First-principles data

| Formula | Space group | System | Theory | Remark | Result | measured |
|---|---|---|---|---|---|---|
| 2H epsilon-gallium(II) selenide | - | Sn on the Se site (Sn$_{\mathrm{Se}}$) (site 1 of 2), 1 of 16 replaced | r2SCAN+D3(BJ)-ATM | doubtful | ΔE$_{sub}$ 3.20 eV | - |
| Heusler Co$_{2}$MnGe | - | - | PBEsol | - | magnetic moment per atom 1.25 Bohr magnetons per atom | saturation moment per atom 1.27 μB (magnetisation measurement) |
| KY2MnO5 | Immm | - | r2SCAN | - | average volume per atom 13.5 A^3/atom | - |
| CoRhP | No. 129 | (100)-oriented surface, 14.0 Å thick | r2SCAN+rVV10 | - | work function 5.05 eV | - |
| RuMoWV | No. 216 | - | r2SCAN | - | a-axis length 6.156 Å; density 12.29 g/cm^3; nearest-neighbor distance averaged over all atoms 2.666 Å; closest atom–atom distance 2.666 Å | - |
| Pb$_{6}$S$_{4}$SeTe | No. 8 | Br on the S site (Br$_{\mathrm{S}}$) (site 4 of 4), 1 of 12 replaced | r2SCAN+rVV10 | - | a-axis length 14.94 Å; unit-cell edge length b 4.234 Å; length of lattice vector c 12.93 Å; avg. dopant–NN distance (5 neighbors) 3.257 Å; volume change per atom 0.836 % | - |
| MnLiPO$_{5}$ | No. 2 | neutral Mn vacancy defect (Vac$_{\mathrm{Mn}}$) (site 2 of 2), supercell of 32 atoms | HSE06 | doubtful | mean radial shift ⟨Δr⟩ of the defect's first neighbours (negative if inward) 0.179 Å; largest displacement of a host atom 1.479 Å | - |
| half-Heusler IrZrAs | - | (110)-oriented surface, 17.2 Å thick | HSE12s | - | calculated band gap 0.36 eV | - |